Simulation summary

Q: What does r2SCAN+rVV10//rev-vdW-DF2 give for the reaction SiBrCH3* → CH3* + SiBr* on Si-terminated tetragonal WSi2(112) (remark: not checked against measurements)?
A: The ΔE of reaction with adsorbates at infinite separation is -0.18 eV.

Q: What does r2SCAN+rVV10//rev-vdW-DF2 give for MoOCl3* → MoOCl2* + Cl* on Mo(110) (remark: this method puts whole depositions too far uphill)?
A: The ΔE of reaction with adsorbates at infinite separation is -0.29 eV.

Task: estimate the optB88-vdW//r2SCAN+rVV10 result for the reaction HCOOH → CHO2* + H* (by C-H scission) on bare W(110) (1.13 nm² cell) (remark: not checked against measurements).
Answer: reaction energy to the adsorbed products, relative to the separated reactants -2.06 eV

Task: estimate the rev-vdW-DF2//r2SCAN+rVV10 result for the reaction nPrCOOH → C4H7O2* + H* (by C-H scission; nPrCOOH = butanoic acid) on clean Ru(0001) (1.01 nm² cell) (remark: not checked against measurements).
Answer: ΔEr for forming the adsorbed products from the non-interacting reactants, with the surface annealed -1.42 eV